Relaxed structures from a DFT study of these cases:
- dicarbonyl(cyclopentadienyl)cobalt adsorbed on a full inhibitor layer of acetic acid (bound by AcOH + OH* → C2H3O2* + H2O; 0.7 per nm²) on methylated amorphous SiO2 (a model of SiOCH), with 2.8 Si-CH3 and 1.4 OH per nm²
- the reaction CoCp(CO)2 → Co(C5H5)(CO)* + CO (CoCp(CO)2 = dicarbonyl(cyclopentadienyl)cobalt) at a full inhibitor layer of acetic acid (bound by AcOH + OH* → C2H3O2* + H2O; 0.7 per nm²) on methylated amorphous SiO2 (a model of SiOCH), with 2.8 Si-CH3 and 1.4 OH per nm²
- the reaction [C2H3O2]* + CoCp(CO)2 → [C2H3O2]Co(C5H5)(CO)* + CO (CoCp(CO)2 = dicarbonyl(cyclopentadienyl)cobalt) at a full inhibitor layer of acetic acid (bound by AcOH + OH* → C2H3O2* + H2O; 0.7 per nm²) on methylated amorphous SiO2 (a model of SiOCH), with 2.8 Si-CH3 and 1.4 OH per nm²
- the reaction O-H* + CoCp(CO)2 → O-Co(CO)2* + CpH (CoCp(CO)2 = dicarbonyl(cyclopentadienyl)cobalt) at a full inhibitor layer of acetic acid (bound by AcOH + OH* → C2H3O2* + H2O; 0.7 per nm²) on methylated amorphous SiO2 (a model of SiOCH), with 2.8 Si-CH3 and 1.4 OH per nm²

They can include metastable forms and reference structures, such as a clean host or a free molecule. Learned potentials proposed many of the starting structures, and made any amorphous part.

A slab (C13CoH27O59Si29), relaxed in r2SCAN+rVV10 with the first 34 atoms held:
129
Lattice="12.0481 0 0 -0.1842 12.0409 0 0 0 27.5" pbc="T T F"
H 6.495 8.504 6
H 1.397 2.37 6.221
H 5.891 4.253 6.189
H 11.44 11.547 6.235
O 0.269 11.591 6.618
O 0.771 2.226 6.933
O 8.161 3.645 7.092
H 10.633 4.226 7.212
Si 6.606 3.958 7.436
Si 6.571 8.685 7.449
Si 0.771 0.764 7.654
O 7.192 10.182 7.743
H 2.94 4.14 7.884
Si 9.444 3.98 8.027
O 5.941 2.668 8.148
O 7.549 7.546 8.092
O 5.076 8.57 8.086
O 2.237 0.405 8.21
O 6.488 5.182 8.481
O 9.145 0.083 8.704
O 11.695 0.874 8.784
O 9.067 5.368 8.81
O 3.884 10.753 8.875
O 9.703 2.679 8.951
Si 7.654 6.183 8.968
Si 7.948 10.878 9
Si 3.326 0.06 9.347
Si 10.2 1.178 9.301
Si 4.285 9.267 9.312
O 8.806 9.659 9.647
O 2.968 8.441 9.835
O 6.863 11.426 10.101
O 5.329 9.28 10.562
O 2.308 11.819 10.685
Si 3.014 4.297 9.336
O 2.992 5.89 9.488
O 4.475 1.166 9.665
Si 5.369 2.517 9.672
O 4.388 3.75 9.986
O 1.811 3.582 10.163
O 7.29 6.466 10.51
Si 2.843 7.029 10.595
O 6.544 2.638 10.812
O 10.323 1.077 10.905
Si 9.205 9.467 11.21
O 1.41 6.801 11.323
O 10.699 9.972 11.461
O 11.735 3.235 11.56
O 4.131 7.045 11.592
Si 1.307 3.305 11.678
O 9.004 7.956 11.719
Si 7.103 11.469 11.713
Si 10.481 2.307 11.942
O 9.064 3.146 11.896
Si 7.652 7.09 11.947
Si 4.966 8.41 11.923
O 7.944 0.853 12.046
Si 7.589 2.417 12.036
Si 1.995 0.286 12.129
O 8.192 10.358 12.092
O 1.973 1.922 12.242
O 0.296 11.832 12.265
O 6.408 7.981 12.52
O 1.661 4.567 12.657
Si 11.476 10.573 12.742
Si 1.152 6.118 12.78
O 5.881 11.289 12.756
O 3.999 9.264 12.886
O 7.948 5.947 13.024
O 0.374 9.359 13.22
O 2.74 11.604 13.237
O 10.791 1.767 13.435
O 4.626 4.467 13.396
O 11.687 6.136 13.376
O 7.102 2.753 13.548
H 9.247 3.951 13.698
O 1.93 7.141 13.788
O 10.394 11.165 13.828
Si 3.353 10.287 13.971
Si 1.163 8.489 14.342
Si 10.289 0.604 14.435
C 4.205 4.248 14.443
Si 5.96 11.264 14.42
O 9.224 4.335 14.586
Si 8.489 5.799 14.552
H 8.245 10.307 14.701
O 8.76 0.931 14.771
H 3.257 1.433 14.779
H 6.966 9.104 14.77
Si 7.41 1.853 14.902
Si 11.241 6.577 14.918
O 9.653 6.907 14.874
O 2.309 9.466 14.901
O 6.227 0.747 14.958
O 4.515 10.77 14.959
C 7.24 10.118 15.068
O 0.013 7.947 15.343
O 0.735 11.849 15.259
H 1.028 2.82 15.375
H 6.315 5.337 15.589
C 3.074 1.97 15.696
H 6.748 7.041 15.705
C 7.14 6.024 15.771
O 11.03 0.712 15.92
C 1.886 2.697 16.016
Co 3.544 3.942 16
H 11.266 4.346 15.983
C 0.202 0.178 16.156
H 0.755 5.229 16.154
C 11.715 5.32 16.167
H 7.243 10.162 16.16
C 7.428 2.749 16.502
C 3.701 5.585 16.475
H 8.33 3.343 16.624
H 6.553 3.386 16.627
C 3.974 2.038 16.806
H 7.493 5.873 16.793
O 3.777 6.693 16.779
H 4.937 1.56 16.851
H 11.422 5.667 17.162
H 7.405 1.987 17.287
C 2.082 3.264 17.295
C 0.523 0.077 17.609
H 1.41 11.995 17.739
C 3.377 2.857 17.781
H 1.393 3.904 17.822
H 11.875 11.237 18.006
H 0.156 0.947 18.15
H 3.809 3.148 18.726

A slab (C13CoH27O59Si29), relaxed in r2SCAN+rVV10 with the first 34 atoms held:
129
Lattice="12.0481 0 0 -0.1842 12.0409 0 0 0 27.5" pbc="T T F"
H 6.495 8.504 6
H 1.397 2.37 6.221
H 5.891 4.253 6.189
H 11.44 11.547 6.235
O 0.269 11.591 6.618
O 0.771 2.226 6.933
O 8.161 3.645 7.092
H 10.633 4.226 7.212
Si 6.606 3.958 7.436
Si 6.571 8.685 7.449
Si 0.771 0.764 7.654
O 7.192 10.182 7.743
H 2.94 4.14 7.884
Si 9.444 3.98 8.027
O 5.941 2.668 8.148
O 7.549 7.546 8.092
O 5.076 8.57 8.086
O 2.237 0.405 8.21
O 6.488 5.182 8.481
O 9.145 0.083 8.704
O 11.695 0.874 8.784
O 9.067 5.368 8.81
O 3.884 10.753 8.875
O 9.703 2.679 8.951
Si 7.654 6.183 8.968
Si 7.948 10.878 9
Si 3.326 0.06 9.347
Si 10.2 1.178 9.301
Si 4.285 9.267 9.312
O 8.806 9.659 9.647
O 2.968 8.441 9.835
O 6.863 11.426 10.101
O 5.329 9.28 10.562
O 2.308 11.819 10.685
Si 3.015 4.297 9.335
O 2.997 5.89 9.479
O 4.475 1.165 9.665
Si 5.37 2.517 9.671
O 4.388 3.748 9.989
O 1.811 3.584 10.163
O 7.293 6.463 10.512
Si 2.848 7.026 10.589
O 6.546 2.638 10.809
O 10.323 1.08 10.906
Si 9.205 9.466 11.21
O 1.415 6.791 11.317
O 10.698 9.974 11.463
O 11.737 3.237 11.562
O 4.136 7.041 11.583
Si 1.309 3.304 11.678
O 9.005 7.956 11.72
Si 7.101 11.468 11.713
Si 10.481 2.309 11.944
O 9.062 3.145 11.901
Si 4.968 8.406 11.922
O 7.939 0.853 12.05
Si 7.585 2.418 12.037
Si 7.655 7.088 11.95
Si 1.995 0.282 12.13
O 8.191 10.357 12.092
O 1.974 1.92 12.241
O 0.295 11.831 12.269
O 6.409 7.98 12.519
O 1.672 4.561 12.661
Si 11.469 10.577 12.748
Si 1.161 6.113 12.777
O 5.878 11.284 12.753
O 3.997 9.258 12.883
O 7.951 5.95 13.032
O 0.362 9.362 13.233
O 2.739 11.597 13.237
O 10.794 1.772 13.437
O 11.695 6.128 13.371
O 7.08 2.76 13.542
H 9.243 3.945 13.705
O 4.573 4.794 13.697
O 1.933 7.144 13.779
O 10.381 11.175 13.824
Si 3.354 10.281 13.969
Si 1.162 8.486 14.342
Si 10.28 0.613 14.437
Si 5.961 11.261 14.417
O 9.214 4.325 14.594
Si 8.494 5.797 14.56
H 3.465 1.523 14.657
C 4.154 4.424 14.702
H 8.252 10.321 14.697
O 8.753 0.955 14.769
H 6.983 9.109 14.775
Si 7.391 1.862 14.9
Si 11.255 6.56 14.917
O 9.669 6.894 14.877
O 2.312 9.458 14.9
O 6.218 0.746 14.95
O 4.519 10.758 14.956
H 1.142 2.81 15.107
C 7.249 10.126 15.068
O 0.023 7.93 15.348
O 0.715 11.815 15.268
C 3.151 1.94 15.6
H 6.346 5.33 15.649
H 6.751 7.044 15.703
C 1.909 2.62 15.842
C 7.161 6.036 15.794
O 11.019 0.705 15.922
H 11.316 4.308 15.926
C 11.735 5.288 16.149
C 0.176 0.136 16.162
Co 3.534 3.862 16.202
H 0.778 5.223 16.167
H 7.254 10.176 16.159
C 7.386 2.748 16.505
H 6.475 3.333 16.644
H 8.255 3.387 16.628
C 3.889 1.881 16.813
H 7.536 5.924 16.813
H 4.849 1.412 16.939
C 3.886 5.33 17.019
H 11.405 5.597 17.144
C 1.906 3.021 17.191
H 7.408 1.977 17.281
O 4.12 6.317 17.565
C 0.284 12.021 17.617
H 1.133 3.581 17.692
C 3.143 2.585 17.786
H 1.353 11.897 17.762
H 11.819 11.12 17.966
H 0.086 0.825 18.186
H 3.442 2.768 18.807

A slab (C13CoH27O59Si29), relaxed in r2SCAN+rVV10 with the first 34 atoms held:
129
Lattice="12.0481 0 0 -0.1842 12.0409 0 0 0 27.5" pbc="T T F"
H 6.495 8.504 6
H 1.397 2.37 6.221
H 5.891 4.253 6.189
H 11.44 11.547 6.235
O 0.269 11.591 6.618
O 0.771 2.226 6.933
O 8.161 3.645 7.092
H 10.633 4.226 7.212
Si 6.606 3.958 7.436
Si 6.571 8.685 7.449
Si 0.771 0.764 7.654
O 7.192 10.182 7.743
H 2.94 4.14 7.884
Si 9.444 3.98 8.027
O 5.941 2.668 8.148
O 7.549 7.546 8.092
O 5.076 8.57 8.086
O 2.237 0.405 8.21
O 6.488 5.182 8.481
O 9.145 0.083 8.704
O 11.695 0.874 8.784
O 9.067 5.368 8.81
O 3.884 10.753 8.875
O 9.703 2.679 8.951
Si 7.654 6.183 8.968
Si 7.948 10.878 9
Si 3.326 0.06 9.347
Si 10.2 1.178 9.301
Si 4.285 9.267 9.312
O 8.806 9.659 9.647
O 2.968 8.441 9.835
O 6.863 11.426 10.101
O 5.329 9.28 10.562
O 2.308 11.819 10.685
Si 3.014 4.297 9.336
O 2.993 5.89 9.487
O 4.475 1.165 9.665
Si 5.369 2.517 9.672
O 4.388 3.749 9.987
O 1.81 3.583 10.163
O 7.291 6.466 10.511
Si 2.845 7.029 10.594
O 6.545 2.639 10.81
O 10.325 1.078 10.905
Si 9.205 9.467 11.21
O 1.412 6.799 11.323
O 10.699 9.974 11.463
O 11.736 3.237 11.562
O 4.132 7.045 11.591
Si 1.308 3.305 11.679
O 9.005 7.957 11.72
Si 7.103 11.47 11.713
Si 10.482 2.308 11.942
O 9.064 3.147 11.896
Si 7.653 7.091 11.948
Si 4.967 8.41 11.923
O 7.944 0.854 12.045
Si 7.588 2.418 12.035
Si 1.996 0.284 12.13
O 8.193 10.359 12.092
O 1.973 1.921 12.242
O 0.297 11.83 12.271
O 6.408 7.983 12.52
O 1.668 4.565 12.658
Si 11.474 10.572 12.746
Si 1.158 6.116 12.782
O 5.881 11.289 12.756
O 3.999 9.264 12.885
O 7.949 5.949 13.026
O 0.37 9.357 13.226
O 2.74 11.603 13.239
O 10.79 1.768 13.435
O 11.694 6.131 13.38
O 7.098 2.756 13.546
O 4.626 4.534 13.453
H 9.246 3.951 13.696
O 1.935 7.142 13.787
O 10.392 11.167 13.83
Si 3.354 10.286 13.971
Si 1.164 8.487 14.344
Si 10.286 0.606 14.435
Si 5.961 11.265 14.42
C 4.203 4.286 14.492
O 9.224 4.334 14.585
Si 8.493 5.8 14.553
H 8.243 10.3 14.683
O 8.756 0.934 14.769
H 3.275 1.455 14.753
H 6.959 9.106 14.796
Si 7.405 1.856 14.9
Si 11.247 6.571 14.921
O 9.66 6.905 14.873
O 2.311 9.464 14.901
O 6.223 0.749 14.956
O 4.517 10.767 14.959
C 7.244 10.124 15.07
H 1.041 2.837 15.343
O 0.02 7.94 15.348
O 0.729 11.832 15.284
H 6.318 5.353 15.595
C 3.078 1.971 15.679
H 6.773 7.051 15.726
C 7.152 6.028 15.78
O 11.026 0.72 15.918
C 1.887 2.695 15.996
Co 3.55 3.932 16.041
H 11.27 4.337 15.976
C 0.193 0.18 16.168
H 0.753 5.226 16.175
C 11.712 5.312 16.172
H 7.265 10.188 16.161
C 7.42 2.751 16.5
H 8.321 3.346 16.625
H 6.542 3.387 16.622
C 3.752 5.547 16.586
C 3.957 2.008 16.805
H 7.508 5.862 16.798
H 4.918 1.526 16.856
O 3.864 6.637 16.938
H 11.402 5.653 17.163
H 7.394 1.99 17.285
C 2.06 3.229 17.292
C 0.502 0.102 17.626
C 3.346 2.807 17.788
H 1.364 3.859 17.823
H 1.384 11.99 17.768
H 11.821 11.293 18.043
H 0.162 1 18.14
H 3.763 3.074 18.747

A slab (C6H22O57Si29), relaxed in r2SCAN+rVV10 with the first 34 atoms held:
114
Lattice="12.0481 0 0 -0.1842 12.0409 0 0 0 25" pbc="T T F"
H 6.495 8.504 6
H 1.397 2.37 6.221
H 5.891 4.253 6.189
H 11.44 11.547 6.235
O 0.269 11.591 6.618
O 0.771 2.226 6.933
O 8.161 3.645 7.092
H 10.633 4.226 7.212
Si 6.606 3.958 7.436
Si 6.571 8.685 7.449
Si 0.771 0.764 7.654
O 7.192 10.182 7.744
H 2.94 4.14 7.884
Si 9.444 3.98 8.027
O 5.941 2.668 8.148
O 7.549 7.546 8.092
O 5.076 8.57 8.086
O 2.237 0.405 8.21
O 6.488 5.182 8.481
O 9.145 0.083 8.704
O 11.695 0.874 8.784
O 9.067 5.368 8.81
O 3.884 10.753 8.875
O 9.703 2.679 8.951
Si 7.654 6.183 8.968
Si 7.948 10.878 9.001
Si 3.326 0.06 9.347
Si 10.2 1.178 9.301
Si 4.285 9.267 9.312
O 8.806 9.659 9.647
O 2.968 8.441 9.835
O 6.863 11.426 10.101
O 5.329 9.28 10.562
O 2.308 11.819 10.685
Si 3.013 4.296 9.331
O 3.004 5.891 9.468
O 4.475 1.164 9.66
Si 5.365 2.515 9.667
O 4.384 3.747 9.99
O 1.804 3.592 10.154
O 7.304 6.458 10.516
Si 2.849 7.023 10.579
O 6.54 2.629 10.803
O 10.321 1.089 10.905
Si 9.198 9.479 11.215
O 1.408 6.793 11.292
O 11.732 3.259 11.55
O 10.673 10.019 11.497
O 4.138 7.028 11.576
Si 1.306 3.307 11.672
O 9.016 7.964 11.718
Si 7.087 11.466 11.714
Si 10.471 2.334 11.926
O 9.042 3.154 11.88
Si 4.969 8.397 11.919
Si 7.576 2.412 12.032
Si 7.673 7.087 11.95
Si 2.002 0.285 12.137
O 7.932 0.846 12.062
O 8.171 10.35 12.099
O 1.968 1.922 12.219
O 0.305 11.823 12.287
O 6.41 7.959 12.517
O 1.689 4.571 12.645
O 5.858 11.271 12.743
Si 1.158 6.117 12.752
Si 11.447 10.605 12.786
O 3.989 9.228 12.889
O 8.005 5.957 13.032
O 2.752 11.582 13.223
O 0.28 9.356 13.298
O 10.764 1.818 13.424
O 11.695 6.12 13.353
O 7.06 2.762 13.53
H 9.209 3.885 13.731
O 1.926 7.16 13.749
O 10.411 11.237 13.897
Si 3.348 10.271 13.963
Si 1.137 8.472 14.355
Si 5.947 11.251 14.408
Si 10.281 0.69 14.466
O 9.165 4.266 14.619
Si 8.5 5.761 14.572
H 7.033 9.12 14.707
H 8.262 10.376 14.726
O 8.746 0.998 14.811
O 6.202 0.734 14.929
Si 7.355 1.867 14.897
Si 11.301 6.473 14.932
O 2.271 9.48 14.894
O 9.709 6.793 14.964
O 4.521 10.716 14.956
C 7.254 10.132 15.051
O 1.05 0.443 15.168
H 6.223 5.462 15.416
O 0.057 7.843 15.387
H 11.429 4.153 15.73
C 7.095 6.041 15.722
H 6.821 7.098 15.698
O 11.04 0.903 15.927
C 0.327 0.749 16.082
H 0.881 5.05 16.055
C 11.838 5.111 16.05
H 7.22 10.138 16.143
C 7.239 2.764 16.492
H 6.325 3.356 16.55
H 8.095 3.403 16.687
H 7.344 5.786 16.752
H 11.513 5.306 17.075
H 7.184 2 17.271
C 0.766 0.996 17.489
H 1.845 0.904 17.56
H 0.441 1.989 17.804
H 0.281 0.275 18.149

A slab (C13CoH27O59Si29), relaxed in r2SCAN+rVV10 with the first 34 atoms held:
129
Lattice="12.0481 0 0 -0.1842 12.0409 0 0 0 27.5" pbc="T T F"
H 6.495 8.504 6
H 1.397 2.37 6.221
H 5.891 4.253 6.189
H 11.44 11.547 6.235
O 0.269 11.591 6.618
O 0.771 2.226 6.933
O 8.161 3.645 7.092
H 10.633 4.226 7.212
Si 6.606 3.958 7.436
Si 6.571 8.685 7.449
Si 0.771 0.764 7.654
O 7.192 10.182 7.743
H 2.94 4.14 7.884
Si 9.444 3.98 8.027
O 5.941 2.668 8.148
O 7.549 7.546 8.092
O 5.076 8.57 8.086
O 2.237 0.405 8.21
O 6.488 5.182 8.481
O 9.145 0.083 8.704
O 11.695 0.874 8.784
O 9.067 5.368 8.81
O 3.884 10.753 8.875
O 9.703 2.679 8.951
Si 7.654 6.183 8.968
Si 7.948 10.878 9
Si 3.326 0.06 9.347
Si 10.2 1.178 9.301
Si 4.285 9.267 9.312
O 8.806 9.659 9.647
O 2.968 8.441 9.835
O 6.863 11.426 10.101
O 5.329 9.28 10.562
O 2.308 11.819 10.685
Si 3.026 4.282 9.319
O 3.054 5.88 9.432
O 4.476 1.159 9.661
Si 5.366 2.512 9.661
O 4.384 3.737 9.997
O 1.812 3.552 10.113
O 7.332 6.382 10.547
Si 2.865 7.008 10.537
O 6.549 2.648 10.767
O 10.349 1.101 10.906
O 1.397 6.753 11.182
Si 9.175 9.473 11.216
O 10.653 9.996 11.526
Si 1.334 3.277 11.638
O 11.763 3.27 11.552
O 4.124 7.027 11.573
O 9.063 3.198 11.731
O 9.008 7.948 11.663
Si 7.088 11.498 11.728
Si 10.465 2.382 11.898
Si 4.985 8.382 11.911
O 7.922 0.892 12.04
Si 7.619 2.478 11.967
Si 7.71 7.028 11.982
Si 1.962 0.251 12.129
O 8.149 10.354 12.102
O 1.955 1.886 12.217
O 0.273 11.782 12.301
O 6.419 7.918 12.494
O 1.797 4.551 12.567
Si 1.181 6.068 12.632
Si 11.383 10.6 12.831
O 5.883 11.317 12.806
O 4.041 9.219 12.924
O 8.104 6.031 13.178
O 11.729 5.976 13.224
O 2.678 11.512 13.214
O 10.701 1.874 13.415
O 7.13 2.909 13.45
O 0.138 9.338 13.448
O 1.905 7.153 13.62
O 10.325 11.28 13.883
Si 3.3 10.227 13.966
H 3.919 5.834 14.145
H 9.927 8.336 14.145
H 8.267 8.879 14.17
H 5.652 5.479 14.332
Si 10.183 0.735 14.425
Si 1.066 8.365 14.353
Si 5.824 11.463 14.464
O 8.635 1.018 14.731
Si 8.521 6.461 14.745
H 5.476 8.091 14.722
C 8.984 8.252 14.687
O 6.032 1.001 14.837
Si 7.317 2.005 14.809
C 4.779 5.906 14.825
Si 11.521 6.031 14.872
O 2.239 9.37 14.875
O 4.413 10.821 14.962
O 9.967 5.749 15.142
O 0.926 0.359 15.235
H 8.094 10.679 15.179
C 5.016 7.315 15.311
O 0.061 7.534 15.341
H 0.167 3.74 15.355
C 7.063 10.584 15.491
H 1.537 4.844 15.556
H 6.82 9.527 15.573
C 0.464 4.726 15.722
H 9.151 8.659 15.686
O 7.426 5.96 15.759
O 10.915 0.951 15.904
C 0.184 0.732 16.109
C 4.528 5.301 16.184
C 7.437 2.984 16.341
H 8.325 3.616 16.342
H 4.445 4.238 16.369
H 6.586 3.65 16.456
C 4.308 7.556 16.504
H 6.967 11.018 16.491
H 0.279 4.762 16.798
H 4.099 8.522 16.94
Co 6.011 6.53 16.983
C 4.005 6.285 17.069
H 7.479 2.3 17.192
C 0.587 1.012 17.522
H 1.646 0.813 17.651
C 6.833 7.905 17.734
H 0.363 2.052 17.76
H 3.493 6.111 18.004
H -0.004 0.394 18.2
C 6.394 5.489 18.345
O 7.365 8.761 18.271
O 6.584 4.789 19.227

A slab (C8CoH21O59Si29), relaxed in r2SCAN+rVV10 with the first 34 atoms held:
118
Lattice="12.0481 0 0 -0.1842 12.0409 0 0 0 27.5" pbc="T T F"
H 6.495 8.504 6
H 1.397 2.37 6.221
H 5.891 4.253 6.189
H 11.44 11.547 6.235
O 0.269 11.591 6.618
O 0.771 2.226 6.933
O 8.161 3.645 7.092
H 10.633 4.226 7.212
Si 6.606 3.958 7.436
Si 6.571 8.685 7.449
Si 0.771 0.764 7.654
O 7.192 10.182 7.743
H 2.94 4.14 7.884
Si 9.444 3.98 8.027
O 5.941 2.668 8.148
O 7.549 7.546 8.092
O 5.076 8.57 8.086
O 2.237 0.405 8.21
O 6.488 5.182 8.481
O 9.145 0.083 8.704
O 11.695 0.874 8.784
O 9.067 5.368 8.81
O 3.884 10.753 8.875
O 9.703 2.679 8.951
Si 7.654 6.183 8.968
Si 7.948 10.878 9
Si 3.326 0.06 9.347
Si 10.2 1.178 9.301
Si 4.285 9.267 9.312
O 8.806 9.659 9.647
O 2.968 8.441 9.835
O 6.863 11.426 10.101
O 5.329 9.28 10.562
O 2.308 11.819 10.685
Si 3.026 4.282 9.323
O 3.038 5.879 9.453
O 4.475 1.16 9.659
Si 5.366 2.511 9.661
O 4.39 3.742 9.993
O 1.818 3.543 10.116
O 7.314 6.367 10.543
Si 2.861 7.014 10.553
O 6.548 2.634 10.771
O 10.344 1.093 10.905
O 1.397 6.767 11.214
Si 9.184 9.478 11.211
O 11.759 3.262 11.536
Si 1.33 3.271 11.639
O 4.126 7.04 11.581
O 9.009 7.943 11.618
O 10.66 9.983 11.551
O 9.062 3.194 11.729
Si 7.087 11.496 11.729
Si 10.465 2.377 11.895
Si 4.987 8.391 11.926
O 7.934 0.883 12.05
Si 7.622 2.466 11.968
Si 7.705 7.045 11.95
Si 1.965 0.247 12.131
O 8.15 10.348 12.097
O 1.952 1.882 12.221
O 0.273 11.781 12.296
O 6.428 7.919 12.496
O 1.768 4.545 12.573
Si 1.18 6.067 12.66
Si 11.398 10.599 12.848
O 5.887 11.322 12.811
O 4.064 9.218 12.956
O 8.139 6.064 13.159
O 2.676 11.496 13.207
O 11.725 5.982 13.267
O 10.703 1.88 13.414
O 7.141 2.894 13.454
O 0.169 9.344 13.464
O 4.586 4.705 13.586
O 1.915 7.136 13.655
O 10.338 11.29 13.896
H 10.107 8.379 13.958
H 8.481 9.038 14.03
Si 3.31 10.231 13.985
Si 10.209 0.747 14.443
C 5.007 5.367 14.418
Si 1.092 8.366 14.381
C 9.177 8.374 14.525
Si 5.835 11.442 14.474
Si 8.621 6.631 14.635
O 8.669 1.048 14.788
Si 7.331 2.008 14.825
O 6.083 0.972 14.876
Si 11.525 6.054 14.914
O 2.261 9.368 14.896
O 4.406 10.858 14.972
O 0.958 0.347 15.199
O 9.943 5.833 15.187
H 8.086 10.658 15.246
O 0.07 7.55 15.366
H 6.835 9.408 15.381
H -0.01 3.742 15.456
H 1.459 4.726 15.547
H 9.397 8.767 15.518
C 7.041 10.476 15.462
Co 5.667 6.312 15.649
O 7.393 6.387 15.665
C 0.392 4.708 15.772
O 10.969 0.966 15.907
C 0.24 0.729 16.09
H 8.188 3.815 16.245
C 4.076 6.615 16.205
C 7.38 3.084 16.304
H 6.445 3.637 16.422
H 6.849 10.769 16.499
O 3.024 6.806 16.624
H 0.274 4.798 16.854
H 7.531 2.472 17.196
C 0.673 0.997 17.494
H 1.738 0.812 17.593
H 0.438 2.029 17.757
H 0.111 0.356 18.176

A slab (C13CoH27O59Si29), relaxed in r2SCAN+rVV10 with the first 34 atoms held:
129
Lattice="12.0481 0 0 -0.1842 12.0409 0 0 0 27.5" pbc="T T F"
H 6.495 8.504 6
H 1.397 2.37 6.221
H 5.891 4.253 6.189
H 11.44 11.547 6.235
O 0.269 11.591 6.618
O 0.771 2.226 6.933
O 8.161 3.645 7.092
H 10.633 4.226 7.212
Si 6.606 3.958 7.436
Si 6.571 8.685 7.449
Si 0.771 0.764 7.654
O 7.192 10.182 7.743
H 2.94 4.14 7.884
Si 9.444 3.98 8.027
O 5.941 2.668 8.148
O 7.549 7.546 8.092
O 5.076 8.57 8.086
O 2.237 0.405 8.21
O 6.488 5.182 8.481
O 9.145 0.083 8.704
O 11.695 0.874 8.784
O 9.067 5.368 8.81
O 3.884 10.753 8.875
O 9.703 2.679 8.951
Si 7.654 6.183 8.968
Si 7.948 10.878 9
Si 3.326 0.06 9.347
Si 10.2 1.178 9.301
Si 4.285 9.267 9.312
O 8.806 9.659 9.647
O 2.968 8.441 9.835
O 6.863 11.426 10.101
O 5.329 9.28 10.562
O 2.308 11.819 10.685
Si 3.012 4.294 9.332
O 2.999 5.889 9.471
O 4.473 1.164 9.659
Si 5.365 2.514 9.668
O 4.383 3.746 9.99
O 1.802 3.589 10.154
O 7.302 6.455 10.516
Si 2.85 7.024 10.58
O 6.537 2.625 10.805
O 10.325 1.09 10.905
Si 9.198 9.477 11.216
O 1.409 6.797 11.297
O 11.718 3.269 11.545
O 10.675 10.008 11.511
O 4.137 7.029 11.579
Si 1.291 3.305 11.667
O 9.015 7.96 11.713
Si 7.087 11.465 11.716
Si 10.464 2.335 11.93
O 9.035 3.153 11.883
Si 7.672 7.086 11.949
Si 4.972 8.398 11.917
Si 7.57 2.409 12.038
Si 1.998 0.277 12.138
O 7.933 0.845 12.065
O 8.167 10.346 12.095
O 1.94 1.915 12.221
O 0.317 11.784 12.311
O 6.41 7.958 12.515
O 1.68 4.568 12.646
O 5.857 11.274 12.744
Si 1.157 6.117 12.752
Si 11.424 10.596 12.818
O 3.99 9.239 12.875
O 7.999 5.96 13.036
O 2.771 11.604 13.224
O 10.77 1.816 13.421
O 11.695 6.132 13.355
O 0.209 9.324 13.37
O 7.053 2.764 13.533
H 9.174 3.884 13.748
O 1.923 7.156 13.755
O 10.371 11.248 13.888
Si 3.363 10.283 13.953
Si 1.147 8.47 14.369
Si 5.959 11.247 14.412
Si 10.278 0.699 14.479
O 9.153 4.28 14.63
Si 8.484 5.773 14.58
O 3.855 2.834 14.712
H 7.039 9.114 14.671
H 8.269 10.369 14.726
O 8.752 1.037 14.827
O 6.21 0.729 14.933
Si 7.346 1.878 14.909
Si 11.28 6.4 14.939
O 2.291 9.472 14.868
O 9.711 6.793 14.961
C 7.259 10.119 15.036
O 4.527 10.717 14.958
C 2.864 2.843 15.246
O 1.013 0.109 15.25
H 6.21 5.494 15.433
O 0.098 7.76 15.423
H 11.597 4.042 15.48
C 7.086 6.072 15.73
H 6.819 7.131 15.7
O 11.077 0.923 15.908
C 11.797 4.983 15.992
C 0.313 0.563 16.122
H 7.232 10.104 16.128
H 0.817 5.047 16.209
C 7.205 2.786 16.494
H 6.293 3.382 16.534
H 8.061 3.423 16.698
H 7.34 5.826 16.761
H 11.256 4.98 16.939
O 9.794 10.207 17.018
H 2.598 7.282 17.105
C 10.71 9.495 17.083
H 7.138 2.028 17.279
Co 0.047 8.528 17.275
C 0.735 0.823 17.529
H 2.55 9.898 17.646
H 1.721 0.405 17.706
H 0.756 1.903 17.691
C 1.925 7.764 17.802
C 1.894 9.154 18.068
H 0 0.403 18.214
H 0.74 6.029 18.602
C 0.915 7.092 18.57
C 0.788 9.366 18.938
C 0.199 8.085 19.264
H 0.455 10.315 19.328
H 11.406 7.931 19.921
